First-principles data

formula  symmetry  system  functional  surface energy γ [J/m²]
Nb21S8  I4/m  (130) surface  r²SCAN+rVV10  2.01